{"formula": "Bi(0001) on top of TiC(001) (rock salt type)", "xc": "r2SCAN+rVV10", "reversible work per unit area to separate the interface into two free surfaces [J/m2]": 0.63, "Wad (capped at 2γ_metal) [J/m2]": 0.62, "separation between the metal and substrate slabs [angstrom]": 2.70}
{"formula": "P-6m2 NbN(10-11) on Pnma GeS(100)", "xc": "r2SCAN+rVV10", "remark": "this method failed a lab check: work of separation", "work per unit area to separate the interface into two free surfaces [J/m2]": 2.28}
{"formula": "CsPbCl3(100) [Pm-3m] covered by PdS2(001) [Pbca]", "xc": "r2SCAN+rVV10", "work per unit area to separate the interface into two free surfaces [J/m2]": 0.34, "d_min (film–substrate) [angstrom]": 3.36, "interface dipole (ID) [eV]": -0.07}
{"formula": "Pmmn Ag3Sn(001) on Imma BaAg2(011)", "xc": "r2SCAN+rVV10", "work per unit area to separate the interface into two free surfaces [J/m2]": 1.30, "d_min (film–substrate) [angstrom]": 2.80, "ΔΦ (Ag3Sn relative to BaAg2) [eV]": 2.16}
{"formula": "SiB3(010) [Imma] covered by Sr(10-11) [P63/mmc]", "xc": "r2SCAN+rVV10", "remark": "this method failed a lab check: work of separation", "work per unit area to separate the interface into two free surfaces [J/m2]": 2.37}
{"formula": "Sr2Si(001) [Pnma] covered by As2Te3(100) [C2/m]", "xc": "r2SCAN+rVV10", "work per unit area to separate the interface into two free surfaces [J/m2]": 1.12, "d_min (film–substrate) [angstrom]": 2.61, "interface dipole (ID) [eV]": 1.83}
{"formula": "CaZn2As2(0001) [P-3m1] covered by Ti3Al(0001) [P63/mmc]", "xc": "r2SCAN+rVV10", "remark": "this method failed a lab check: work of separation", "work per unit area to separate the interface into two free surfaces [J/m2]": 2.19}
{"formula": "Ru(0001) on top of ScPO4(100) (zircon type)", "xc": "r2SCAN+rVV10", "remark": "this method failed a lab check: a work of adhesion's change between two substrates", "reversible work per unit area to separate the interface into two free surfaces [J/m2]": 0.93, "Wad (capped at 2γ_metal) [J/m2]": 0.93, "wetting angle [°]": 136}
{"formula": "Mg2PN3(100) [Cmc21] covered by GeS(100) [Pnma]", "xc": "r2SCAN+rVV10", "work per unit area to separate the interface into two free surfaces [J/m2]": 0.91, "d_min (film–substrate) [angstrom]": 2.00, "interface dipole (ID) [eV]": 1.64}
{"formula": "CaBr2(010) [Pnnm] covered by Ca3V2O8(11-2) [C2/m]", "xc": "r2SCAN+rVV10", "work per unit area to separate the interface into two free surfaces [J/m2]": 0.68, "d_min (film–substrate) [angstrom]": 2.35, "interface dipole (ID) [eV]": -1.54}
{"formula": "PbTiO3(100) [Pm-3m] covered by BaCu2O2(001) [I41/amd]", "xc": "r2SCAN+rVV10", "work per unit area to separate the interface into two free surfaces [J/m2]": 2.47, "d_min (film–substrate) [angstrom]": 1.89, "interface dipole (ID) [eV]": -1.90}
{"formula": "CuAl(001) [C2/m] covered by Mo2N(001) [I41/amd]", "xc": "r2SCAN+rVV10", "work per unit area to separate the interface into two free surfaces [J/m2]": 2.76, "d_min (film–substrate) [angstrom]": 1.97, "ΔΦ (Mo2N relative to CuAl) [eV]": -0.72}
{"formula": "Ir(001) on top of B-terminated MoB2(0001) (rhombohedral MoB2 type)", "xc": "r2SCAN+rVV10", "reversible work per unit area to separate the interface into two free surfaces [J/m2]": 5.01, "Wad (capped at 2γ_metal) [J/m2]": 5.01, "wetting angle [°]": 66, "separation between the metal and substrate slabs [angstrom]": 1.89}
{"formula": "SrSb2O6(10-12) [P-31m] covered by YSi(001) [Cmcm]", "xc": "r2SCAN+rVV10", "remark": "this method failed a lab check: work of separation", "work per unit area to separate the interface into two free surfaces [J/m2]": 2.15}
{"formula": "Ge(110) [Fd-3m] covered by Lu2Sn2O7(110) [Fd-3m]", "xc": "r2SCAN+rVV10", "work per unit area to separate the interface into two free surfaces [J/m2]": 1.20, "d_min (film–substrate) [angstrom]": 1.83, "interface dipole (ID) [eV]": -0.76}
{"formula": "PbTi3O7(001) [P21/m] covered by TiRu(111) [Pm-3m]", "xc": "r2SCAN+rVV10", "remark": "this method failed a lab check: work of separation", "work per unit area to separate the interface into two free surfaces [J/m2]": 2.64}
{"formula": "Pnma Sb2Se3(100) on Pnma SrHfO3(001)", "xc": "r2SCAN+rVV10", "work per unit area to separate the interface into two free surfaces [J/m2]": 0.59, "d_min (film–substrate) [angstrom]": 2.12, "interface dipole (ID) [eV]": 0.42}
{"formula": "Nb5Se4(110) [I4/m] covered by Re(10-10) [P63/mmc]", "xc": "r2SCAN+rVV10", "work per unit area to separate the interface into two free surfaces [J/m2]": 2.47, "d_min (film–substrate) [angstrom]": 2.53, "ΔΦ (Re relative to Nb5Se4) [eV]": 1.02}
{"formula": "MoS2(0001) [R3m] covered by LaRu2(111) [Fd-3m]", "xc": "r2SCAN+rVV10", "remark": "this method failed a lab check: work of separation", "work per unit area to separate the interface into two free surfaces [J/m2]": 1.33}
{"formula": "BeO(10-10) [P63mc] covered by Ac(100) [Fm-3m]", "xc": "r2SCAN+rVV10", "remark": "this method failed a lab check: work of separation", "work per unit area to separate the interface into two free surfaces [J/m2]": 0.86}
{"formula": "GaP(110) [F-43m] covered by AlGaN2(100) [Pmc21] [wurtzite (11-20)]", "xc": "r2SCAN+rVV10", "work per unit area to separate the interface into two free surfaces [J/m2]": 1.39, "d_min (film–substrate) [angstrom]": 1.79, "interface dipole (ID) [eV]": -0.33}
{"formula": "GeSe(001) [Pnma] covered by Ca2Ta2O7(110) [Fd-3m]", "xc": "r2SCAN+rVV10", "work per unit area to separate the interface into two free surfaces [J/m2]": 0.72, "d_min (film–substrate) [angstrom]": 1.80, "interface dipole (ID) [eV]": -0.31}
{"formula": "KPrS2(0001) [R-3m] covered by Ba2HfS4(001) [I4/mmm]", "xc": "r2SCAN+rVV10", "work per unit area to separate the interface into two free surfaces [J/m2]": 0.22, "d_min (film–substrate) [angstrom]": 3.09, "interface dipole (ID) [eV]": 0.72}
{"formula": "Zn2V2O7(110) [C2/m] covered by ThN(100) [Fm-3m]", "xc": "r2SCAN+rVV10", "remark": "this method failed a lab check: work of separation", "work per unit area to separate the interface into two free surfaces [J/m2]": 2.48}